harmonic transition-state theory on RPBE//rev-vdW-DF2 run on MoO2F2* → MoO2F* + F* on Mo(110) already carrying 14.3 × 10¹⁴ Zn adatoms/cm², 1.12 nm² cell (remark: may be too fast, as any rise to the separated fragments isn't counted) finished: log₁₀ of the forward rate constant kf (s⁻¹) at 200 °C = 8.4, log₁₀ of the forward rate constant kf (s⁻¹) at 300 °C = 9.3, log₁₀ of the forward rate constant kf (s⁻¹) at 400 °C = 10.0, reactive sticking coefficient at 300 °C (log10) = -8.8
harmonic transition-state theory on rev-vdW-DF2 run on reaction CH3OH* → CH2OH* + H* on Ru(0001) precovered with 1.3 DMBD per nm², 1.59 nm² cell, dmbd: 2,3-dimethylbutadiene (remark: this method missed its lab check on clean surfaces' barriers) finished: log₁₀ of the forward rate constant kf (s⁻¹) at 200 °C = 6.4, log₁₀ of the forward rate constant kf (s⁻¹) at 300 °C = 7.3, log₁₀ of the forward rate constant kf (s⁻¹) at 400 °C = 8.1, log10 kb (s⁻¹ per site, unit coverages) at 300 °C = 5.4
harmonic transition-state theory on optB88-vdW//rev-vdW-DF2 run on reaction Rh(acac)(cod)* → Rh(CH3C(O)CHC(CH2)O)(cod)* + H* on Rh(111) precovered with 5.1 O per nm², 1.57 nm² cell, acac: acetylacetonate, cod: 1,5-cyclooctadiene (remark: the same calculation in rev-vdW-DF2 missed its lab check on clean surfaces' barriers; may be too fast, as any rise to the separated fragments isn't counted) finished: log₁₀ of the forward rate constant kf (s⁻¹) at 200 °C = 7.1, log₁₀ of the forward rate constant kf (s⁻¹) at 300 °C = 8.1, log₁₀ of the forward rate constant kf (s⁻¹) at 400 °C = 8.8
harmonic transition-state theory on rev-vdW-DF2 run on SiH3N(CH3)2(ads) → SiH2N(CH3)2(ads) + H(ads) on Me-amd-precovered (1.9 nm⁻²) Ni/Si-terminated NiSi(111), 1.54 nm² cell, Me-amd: N,N'-dimethylacetamidinate (remark: this method missed its lab check on clean surfaces' barriers; the layer rearranges into a higher form than its reference, and a lower one may exist; an adsorbed state may be short-lived; the search may have missed a lower arrangement of the layer; may be too fast, as any rise to the separated fragments isn't counted) finished: log₁₀ of the forward rate constant kf (s⁻¹) at 200 °C = 9.9, log₁₀ of the forward rate constant kf (s⁻¹) at 300 °C = 10.5, log₁₀ of the forward rate constant kf (s⁻¹) at 400 °C = 10.9